A 2D slab of Hf6S10TeSe was studied in DFT (LDA) (remark: doubtful: it includes the strain energy of another functional's geometry), where its mixing energy relative to isostructural Hf3S5Se and Hf3S5Te sheets equals -0.202 meV atom⁻¹.